DFT results

Crystal; Symmetry; System; Method; Remark; Result
diamond cubic Si; Fd-3m; As on Si's site next to N on Si's site, in its lowest form at each charge; HSE06; -; "change in formation energy at a hydrostatic volume change of -1.5% (charge 0) -179 meV; change in formation energy at a hydrostatic volume change of +1.5% (charge 0) 169 meV; change in formation energy at -2% biaxial strain in the (001) plane in the most favourable orientation (charge 0) -332 meV; change in formation energy at +2% biaxial strain in the (001) plane in the most favourable orientation (charge 0) 256 meV; change in formation energy at -1% strain under uniaxial stress along [110] in the most favourable orientation (charge 0) -154 meV; change in formation energy at +1% strain under uniaxial stress along [110] in the most favourable orientation (charge 0) -21 meV"
4H-SiC; -; As_{Si}–O_{C} pair, in its lowest form at each charge; HSE06; not checked against measurements; "change in formation energy at a hydrostatic volume change of -1.5% (charge +1, Fermi level at the valence band top) 85 meV; change in formation energy at a hydrostatic volume change of +1.5% (charge +1, Fermi level at the valence band top) -83 meV; change in formation energy at -2% biaxial strain in the (001) plane (charge +1, Fermi level at the valence band top) 360 meV; change in formation energy at +2% biaxial strain in the (001) plane (charge +1, Fermi level at the valence band top) -244 meV; change in formation energy at -1% strain under uniaxial stress along [100] in the most favourable orientation (charge +1, Fermi level at the valence band top) 27 meV; change in formation energy at +1% strain under uniaxial stress along [100] in the most favourable orientation (charge +1, Fermi level at the valence band top) -84 meV"